freestanding (011)-oriented HfO2 thin film 8 cation layers thick, cut from the ferroelectric orthorhombic Pca2_1 phase, polar axis along c, 1 H2O adsorbed on each surface and 1 H⁺ transferred from the positive to the negative surface per 37 Å² cell; one-shot HSE06 on r2SCAN+rVV10 orbitals and geometries (remark: this method missed its lab check; sensitive to the arrangement of H; the k-mesh can miss a band edge); ionisation energy (from the bulk band edge, polarization's positive face): 8.25 eV; ionisation energy (from the bulk band edge, polarization's negative face): 7.90 eV
the aqueous cleavage of the Si-Cl bond of Si(OH)3-Cl by water, 3 further explicit waters, in pure water, associative path; PBE0-D3(BJ)/SMD//B3LYP-D4 (remark: this method missed its lab check); Gibbs energy of the reactant complex relative to the separated reactants (25 °C): 1.2 kJ/mol; Gibbs energy of the first transition state relative to the separated reactants (Si-O forms, 25 °C): 43.1 kJ/mol; Gibbs energy of the intermediate relative to the separated reactants (adduct, 25 °C): 20.1 kJ/mol; Gibbs energy of the second transition state relative to the separated reactants (Si-Cl breaks, 25 °C): 21.3 kJ/mol; Gibbs energy of the product complex relative to the separated reactants (25 °C): -27.5 kJ/mol